DFT results

Task: estimate the HSE06 hybrid DFT result for Ge1 Te4 Zn2 in I-42m (+0.75% [100] uniaxial strain) (remark: without LO-TO splitting).
Answer: highest-frequency Γ mode without LO–TO splitting 234 cm-1

Q: What does PET-OMat-S (machine-learned potential) give for Ag2 S2 Si1 Te1 in Imm2 (remark: without LO-TO splitting)?
A: The highest-frequency Γ mode without LO–TO splitting is 523 cm-1.

Task: estimate the r2SCAN meta-GGA result for Hf1 S2 Sn1 in R-3m (remark: without LO-TO splitting).
Answer: highest-frequency Γ mode without LO–TO splitting 350 cm-1

Q: What does Stillinger-Weber (force field) give for Cd2 Hg4 S1 Te5 in P3m1 (remark: without LO-TO splitting)?
A: The highest-frequency Γ mode without LO–TO splitting is 310 cm-1.

Task: estimate the r2SCAN meta-GGA result for As1 Ca4 O1 Sb1 in I4mm (under biaxial strain of +1.6% in the (100) plane) (remark: without LO-TO splitting).
Answer: highest-frequency Γ mode without LO–TO splitting 389 cm-1

Q: What does r2SCAN+rVV10 give for As2 S1 Sc2 Te5 in R3m (remark: without LO-TO splitting)?
A: The highest-frequency Γ mode without LO–TO splitting is 290 cm-1.

Q: What does PET-OMat-S (machine-learned potential) give for Al2 Ru1 Ti1 in Fm-3m (remark: without LO-TO splitting)?
A: The highest-frequency Γ mode without LO–TO splitting is 334 cm-1.

Q: What does PET-MAD-S 1.6 (machine-learned potential) give for Au2 Cs1 K2 P2 Rb1 in Pm (under biaxial strain of -1% in the (001) plane) (remark: without LO-TO splitting)?
A: The highest-frequency Γ mode without LO–TO splitting is 298 cm-1.

Q: What does r2SCAN meta-GGA give for Al6 Co4 Nb1 Ta1 in I4/mmm (under biaxial strain of +0.5% in the (100) plane) (remark: without LO-TO splitting)?
A: The highest-frequency Γ mode without LO–TO splitting is 403 cm-1.

Q: What does DFT (PBEsol) give for Pb3 S4 Sn1 in C2/m (under biaxial strain of +0.75% in the (001) plane) (remark: without LO-TO splitting)?
A: The highest-frequency Γ mode without LO–TO splitting is 230 cm-1.

Q: What does DFT (PBEsol) give for GaAl3N3P in Amm2 (at 1.5 GPa) (remark: without LO-TO splitting)?
A: The highest-frequency Γ mode without LO–TO splitting is 605 cm-1.

Q: What does PET-OMAD-S (machine-learned potential) give for B2 N1 P1 in P3m1 (under biaxial strain of +3% in the (10-10) plane, other dimensions fixed) (remark: without LO-TO splitting)?
A: The highest-frequency Γ mode without LO–TO splitting is 875 cm-1.

Task: estimate the DFT (PBEsol) result for zinc-blende BeS in F-43m (remark: without LO-TO splitting).
Answer: highest-frequency Γ mode without LO–TO splitting 577 cm-1

Q: What does DFT (PBEsol) give for C4 Si3 Ti1 in R3m (pressure: 8 GPa) (remark: without LO-TO splitting)?
A: The highest-frequency Γ mode without LO–TO splitting is 891 cm-1.

Task: estimate the r2SCAN meta-GGA result for Au1 Ti3 in P4/mmm (remark: without LO-TO splitting).
Answer: highest-frequency Γ mode without LO–TO splitting 273 cm-1

Task: estimate the SG4 result for Cs1 Li2 Rb1 Te2 in P4mm (constrained to the CsRbLi2Se2 lattice) (remark: without LO-TO splitting).
Answer: highest-frequency Γ mode without LO–TO splitting 376 cm-1